PET-OMat-S (machine-learned potential) predicts that rock-salt vanadium monocarbide in #225 (shear strain of +2.25% between the [110] and [001] directions) has a lowest optical phonon frequency at Γ (imaginary shown as negative) of 557.6 1/cm.
HSE12 predicts that CdAg2SiSSe3 in #8 ((001) in-plane biaxial strain of -1%) has a lowest optical phonon frequency at Γ (imaginary shown as negative) of 36.63 1/cm.